Task: estimate the DFT-PBEsol result for a neutral vacancy on the C sublattice (V(C)) (site 3 of 5) in monoclinic SnSi4C5 (Cm) (30-atom supercell, referenced to the pure elements).
Answer: defect formation energy 1.57 eV

Q: What does r2SCAN+rVV10+SOC give for Cs2Al2P2S (C2/m) (remark: doubtful: it includes the strain energy of another functional's geometry)?
A: The energy of formation is -1.01 eV/atom.

Task: estimate the r2SCAN+rVV10 result for Ti substituting for In in AuIn2 (Fm-3m) (1 in 16).
Answer: density of states within about 0.4 eV of the Fermi level 0.374 states/eV per atom

Task: estimate the DFT-PBEsol result for rhombohedral Ni2CuSn4 (R-3m).
Answer: calculated band gap 0.00 eV